First-principles data

ordered W0.25Mo0.75Se1.25Te0.75 (Pm), V(Se)^0 center (site 3 of 5), 24-atom cell
functional: DFT-HSE06
calculated max. energy gap near E_F: 0.558 eV
calculated electronic gap between occupied and empty levels: 0.558 eV

Pt5In, slab model of the (010) surface, about 8 Å thick ({110} on the underlying cubic axes)
functional: optB86b-vdW
work function φ: 5.43 eV

KNaHgTe2 (I-4m2)
functional: SCAN+rVV10
calculated max. energy gap near E_F: 0.360 eV
calculated electronic gap between occupied and empty levels: 0.360 eV

CoPt9Ni2 (P4/mmm), Pt(Ni)^0 center, 48-atom cell
functional: DFT-PBEsol
average outward movement of the atoms coordinating the defect site: 0.038 Å
largest displacement of a host atom: 0.040 Å

TiGa (I41/amd), (001) face, 9.6 Å film
functional: SCAN+rVV10
remark: doubtful: it includes the strain energy of another functional's geometry
E_surf: 1.76 J/m²

RhAg3Zn4 (P4/mmm), Zn(Rh)^0 center, 32-atom cell
functional: DFT-r2SCAN
average outward movement of the atoms coordinating the defect site: 0.072 Å
largest displacement of a host atom: 0.184 Å

SrLa2Bi9 (P4/mmm), V(Bi)^0 center (site 3 of 4), 24-atom cell
functional: DFT-PBEsol
N(E) within ~0.4 eV of E_F: 0.572 states/eV per atom

RuCo2Al3 (P4/mmm)
functional: HSE12
N(E) within ~0.2 eV of E_F: 0.206 states/eV per atom

Cs3YF6 (P-1)
functional: DFT-PBEsol
a-axis length: 6.765 Å
lattice constant b: 6.813 Å
lattice parameter c: 6.999 Å

Ca3Ir4Sn4 (I-43m)
functional: DFT-HSE06
remark: doubtful: it includes the strain energy of another functional's geometry
formation energy from the elements: -0.57 eV per atom

Y3Pt (Pnma), (100) face, 3.5 Å film
functional: r2SCAN+SOC
remark: doubtful: it includes the strain energy of another functional's geometry
E_surf: 1.22 J/m²

TiSTe (P2/m)
functional: r2SCAN+rVV10
calculated band gap: 0.00 eV

In2Ga3P4As (Cm), (010) surface, 4.0 Å film
functional: DFT (LDA)
ionization potential (IP): 5.58 eV

YNiZn3 (P21/m), (010) surface, 4.0 Å film
functional: HSE12s
calculated band gap: 0.00 eV

Ti4PtZn (P4/mmm)
functional: DFT (LDA)
remark: doubtful: it includes the strain energy of another functional's geometry
formation energy from the elements: -0.43 eV per atom

In2GaN3 (P31m), V(Ga)^0 center, 36-atom cell
functional: DFT-r2SCAN
reflectance (589 nm): 18.49 %
refractive index at a wavelength of 589 nm: 2.400
k at 589 nm: 0.467
refractive index at a wavelength of 193 nm: 2.059

Mg3Au2In3Ge (Cm)
functional: DFT (LDA)
remark: doubtful: it includes the strain energy of another functional's geometry
formation energy from the elements: -0.25 eV per atom

Ba2CN2I2 (C2/m), I(C)^0 center, 28-atom cell, from the pure elements
functional: DFT-HSE06
remark: doubtful: it includes the strain energy of another functional's geometry
energy of formation: 6.00 eV

AsNbO4 (P21)
functional: DFT-HSE06
calculated max. energy gap near E_F: 4.146 eV
calculated electronic gap between occupied and empty levels: 4.146 eV

ordered Ba0.5Ca0.5AgZn (C2/m)
functional: r2SCAN+SOC
N(E) within ~0.4 eV of E_F: 0.619 states/eV per atom

BaNi2Ge (P63/mmc), (10-10) face, 10.7 Å film
functional: DFT-HSE06
work function φ: 2.89 eV

OsInO4 (P21/c)
functional: DFT-HSE06
largest atomic spin magnetic moment: 2.242 Bohr magnetons

ordered BeSn0.5Si0.5Sb2 (I-4)
functional: DFT-r2SCAN
V/N: 26.5 Å3/atom

NbIr8 (I4/mmm)
functional: r2SCAN+SOC
N(E) within ~0.2 eV of E_F: 0.812 states/eV per atom